DFT results

| formula | symmetry | theory | result |
|---|---|---|---|
| AcHgN | No. 12 | r2SCAN+rVV10 | density 10.43 g/cm³; energy above competing phases 135 meV/atom; cohesive energy 3.89 eV/atom; states at Fermi level 0.51 per eV per atom |
| TiBH | No. 166 | PBE | density 4.20 g/cm³; energy above competing phases 11 meV/atom; cohesive energy 5.37 eV/atom; states at Fermi level 0.18 per eV per atom |
| MnSb2F12 | No. 2 | PBE | density 3.44 g/cm³; energy above competing phases 8 meV/atom; cohesive energy 3.82 eV/atom |
| LiInSiTe4 | No. 82 | r2SCAN | density 4.80 g/cm³; energy above competing phases 32 meV/atom; cohesive energy 2.99 eV/atom |
| CoPdO4 | No. 43 | r2SCAN | density 6.74 g/cm³; energy above competing phases 40 meV/atom; cohesive energy 4.10 eV/atom; states at Fermi level 0.29 per eV per atom |
| Mn2AlSbO6 | No. 146 | r2SCAN+U | density 5.35 g/cm³; energy above competing phases -12 meV/atom |
| Th2NiTe | No. 62 | PBE | density 10.48 g/cm³; energy above competing phases 51 meV/atom; cohesive energy 5.65 eV/atom; states at Fermi level 0.83 per eV per atom |
| ZrBe2P2 | No. 194 | r2SCAN | density 4.03 g/cm³; energy above competing phases 77 meV/atom; cohesive energy 4.73 eV/atom; states at Fermi level 0.07 per eV per atom |
| ThZr5Pt3 | No. 42 | r2SCAN | density 11.07 g/cm³; cohesive energy 6.51 eV/atom; states at Fermi level 0.916 per eV per atom |
| Re2CoIr7 | No. 129 | r2SCAN | density 21.04 g/cm³; cohesive energy 7.06 eV/atom; states at Fermi level 0.84 per eV per atom |
| LiReN2 | No. 194 | r2SCAN | density 10.03 g/cm³; energy above competing phases -239 meV/atom; cohesive energy 5.30 eV/atom |
| Ti2Cu3 | No. 129 | r2SCAN | density 7.02 g/cm³; energy above competing phases 2 meV/atom; cohesive energy 4.35 eV/atom; states at Fermi level 0.31 per eV per atom |